{"formula": "Ga_Hf near the a-HfO2/a-InGaZn4O7 interface", "case": "1.0 Å into the amorphous HfO2 from interface 1, at a site bonded to 7 O", "xc": "DFT-r2SCAN", "remark": "one site in one model; a metastable level in HSE06; the glass itself may hold the carrier; includes a wider rearrangement of the stack; involves a charge at which the stack's own anions bond to each other; not converged with the cell's size; the same calculation in HSE06 missed its lab check", "ε(+1/0) − E_VBM, a-InGaZn4O7 [eV]": 1.22}